{"compound": "InSe(0001) (P63/mmc) with a trigonal Ge2As2Te5(0001) overlayer", "method": "r2SCAN+rVV10", "work of separation (WoS) [J m-2]": 0.295, "shortest film–substrate distance [angstrom]": 3.91, "interfacial dipole shift [eV]": -0.148}
{"compound": "1L-HfS2/1L-phosphorene", "method": "HSE06 with r2SCAN's spin-orbit shift", "computed band gap Eg of phosphorene [eV]": 1.55, "computed band gap Eg of HfS2 [eV]": 2.01}
{"compound": "R-3m KYS2(0001) on F-43m GaAs(111)A, fit 3", "method": "r2SCAN+rVV10", "work of separation (WoS) [J m-2]": 0.332, "shortest film–substrate distance [angstrom]": 3.30, "interfacial dipole shift [eV]": -1.68}
{"compound": "hexagonal CaAgAs(10-10) with an orthorhombic V3B4(112) overlayer", "method": "r2SCAN+rVV10", "shortest film–substrate distance [angstrom]": 2.07, "interfacial dipole shift [eV]": 1.35}
{"compound": "TiSi2(111) (Fddd) with a tetragonal Pd4Se(110) overlayer", "method": "r2SCAN+rVV10", "work of separation (WoS) [J m-2]": 3.91, "shortest film–substrate distance [angstrom]": 2.32, "contact potential difference [eV]": 0.361}
{"compound": "Mo2AsP3", "space_group": "Cm", "method": "DFT (r2SCAN)", "K0 [GPa]": 174}
{"compound": "Pt(111) on Y2SiO5(001) (X2 oxyorthosilicate structure)", "method": "r2SCAN+rVV10", "interface spacing [angstrom]": 2.20}
{"compound": "monoclinic As2Se3(010)/cubic BaSnO3(100)", "method": "r2SCAN+rVV10 with HSE06 band edges", "VBO (As2Se3 relative to BaSnO3) [eV]": 1.08, "CBO (As2Se3 relative to BaSnO3) [eV]": 0.465}